| Compound | Symmetry | Method | Remark | top zone-centre optical mode [cm⁻¹] |
|---|---|---|---|---|
| orthorhombic V2SnWS8 | Pmm2 | rVV10 | without LO-TO splitting | 379 |